DFT results

| Crystal | Case | Method | Remark | ΔE_ads before reaction (negative if bound) [eV] | Overall reaction energy, from the separated reactants to the product [eV] |
|---|---|---|---|---|---|
| H/Ge(001)-(2×1), H-covered everywhere but the reaction site | reaction B(CH3)3(g) → B(CH3)2* + CH3* (dissociative adsorption) at the two atoms of one dimer (bare Ge and bare Ge), surface cell area 2.56 nm² | HSE06-D3(BJ)//r²SCAN+rVV10 | not checked against measurements | -0.50 | -1.46 |